Task: estimate the r²SCAN result for Mg2Pd [I41/amd].
Answer: density of states within about 0.4 eV of the Fermi level 0.373 states/eV per atom

Task: estimate the GGA-PBEsol result for Ba<sub>4</sub>Si<sub>3</sub>Ge<sub>9</sub> [Cm].
Answer: mean distance from Si to its 5 nearest neighbours 2.652 Å

Q: What does HSE12 give for the (11-20) surface of ZnAlSbTe [R3m] (8.7 Å film)?
A: The calculated band gap is 2.15 eV.

Q: What does r²SCAN give for a neutral aluminum-site vacancy in Y<sub>3</sub>Al<sub>2</sub> [P4/mbm] (30-atom cell, Y-rich)?
A: The formation energy is 0.81 eV.

Task: estimate the BLYP result for Cd4Te3Se [P-43m].
Answer: hole mass (harmonic mean over directions) 0.090 m_e, highest zone-centre vibration of the computed cell 154.2 cm⁻¹ and energy of mixing from CdSe and CdTe in the F-43m structure 10.36 meV/atom

Q: What does rVV10 give for a 2D sheet of monoclinic ReS3Se3W2 [No. 8] (number of layers: 2)?
A: The density of states within about 0.2 eV of the Fermi level is 0.607 states/eV per atom.

Q: What does r2SCAN+rVV10 give for the (101) surface of MgSc3Ni2 [P4/mmm] (9.1 Å film)?
A: The density of states within about 0.2 eV of the Fermi level is 0.880 states/eV per atom.

Q: What does HSE give for a (0001)-oriented surface of Bi<sub>2</sub>Se<sub>3</sub> [R-3c] (9.7 Å film)?
A: The electron affinity is 3.74 eV.